First-principles data

[r²SCAN] CrSi2P4 (R3m): density = 2.93 g/cm³, energy above competing phases = 48 meV/atom, cohesive energy = 4.01 eV/atom
[r²SCAN+rVV10] O8Pa3Tl (No. 166): density = 9.50 g/cm³, energy above competing phases = 48 meV/atom, cohesive energy = 7.27 eV/atom
[r²SCAN] BNdO3 (No. 62): density = 5.75 g/cm³, energy above competing phases = -86 meV/atom
[r²SCAN] AlTaN2 (P63/mmc): density = 10.32 g/cm³, energy above competing phases = 102 meV/atom, cohesive energy = 6.67 eV/atom, states at Fermi level = 0.01 per eV per atom
[r²SCAN] FLa2N (No. 141): density = 7.12 g/cm³, cohesive energy = 5.56 eV/atom, states at Fermi level = 0.539 per eV per atom
[r²SCAN] Li6O7Zr2 (No. 15): density = 3.57 g/cm³, energy above competing phases = -14 meV/atom, cohesive energy = 5.49 eV/atom
[r²SCAN] fluorite-type CoSi2 (No. 225): density = 5.09 g/cm³, cohesive energy = 5.09 eV/atom, states at Fermi level = 0.318 per eV per atom; vs observed: density 4.95 g/cm³ (cubic), cohesive energy 341.1 kcal/mol (latent heat of sublimation)
[r²SCAN+rVV10] CePa3C4 (P4/mmm): density = 11.05 g/cm³, energy above competing phases = 31 meV/atom, cohesive energy = 7.45 eV/atom, states at Fermi level = 1.03 per eV per atom
[r²SCAN] Ba2CuNbO6 (Fm-3m): density = 6.68 g/cm³, energy above competing phases = 39 meV/atom, cohesive energy = 5.68 eV/atom
[r²SCAN] MgPd3Te4 (No. 164): density = 7.80 g/cm³, energy above competing phases = 99 meV/atom, cohesive energy = 3.33 eV/atom, states at Fermi level = 0.50 per eV per atom
[r²SCAN] Ba7Ge2S6 (No. 44): density = 4.32 g/cm³, energy above competing phases = 79 meV/atom, cohesive energy = 4.64 eV/atom
[r²SCAN] CoCuGa2Ge (No. 156): density = 7.89 g/cm³, energy above competing phases = 68 meV/atom, cohesive energy = 3.70 eV/atom, states at Fermi level = 0.28 per eV per atom